Computed values

When SnNiIn (space group F-43m, No. 216) is calculated with PBEsol, the intrinsic resistivity at 300 K is 6.3 uOhm cm.
When SnPd₅Y (space group P4/mmm, No. 123) is calculated with r2SCAN, the intrinsic resistivity at 300 K is 7.3 uOhm cm.
When ZrRhPtIn (space group I-4m2) is calculated with PBEsol (remark: doubtful), the intrinsic resistivity at 300 K is 29.7 uOhm cm.
Experiment gives AuIn2 (Fm-3m) a resistivity of 6.3 μΩ cm (273 K). When AuIn2 (space group I4/mcm) is calculated with PBEsol, the intrinsic resistivity at 300 K is 14.1 uOhm cm.
We ran r2SCAN on PtSrAs (space group P6₃/mmc, No. 194) (remark: doubtful) and found that its intrinsic resistivity at 300 K is 52.5 uOhm cm.
When AuWTi₂ (space group Ama2, No. 40) is calculated with r2SCAN, the intrinsic resistivity at 300 K is 66.4 uOhm cm.
We ran r2SCAN on CuAuCa₂ (space group Fm-3m, No. 225) and found that its intrinsic resistivity at 300 K is 12.9 uOhm cm.
We ran r2SCAN on LuRh3B2 (space group P6/mmm) and found that its intrinsic resistivity at 300 K is 36.3 uOhm cm.
When AlSc₃O (space group Pmmm, No. 47) (on the lattice of Sc3InO) is calculated with r2SCAN, the intrinsic resistivity at 300 K is 36.0 uOhm cm.
We ran PBEsol on TiNb₃C₂Ge₂ (space group P3m1, No. 156) and found that its intrinsic resistivity at 300 K is 26.9 uOhm cm.
When ZrScP₂ (space group P4/mmm, No. 123) is calculated with r2SCAN, the intrinsic resistivity at 300 K is 18.9 uOhm cm.
When W₂TaHfSi₂ (space group Fmm2, No. 42) is calculated with PBEsol, the intrinsic resistivity at 300 K is 47.4 uOhm cm.